First-principles data

At the PBE+D3(BJ) level, a neutral Te antisite on the Au site in trigonal Cd2SbAuTe5 (space group No. 156) (36-atom cell) shows an average outward relaxation of the first-neighbor shell around the defect of 0.173 Å and a greatest distance moved by any host atom of 0.198 Å.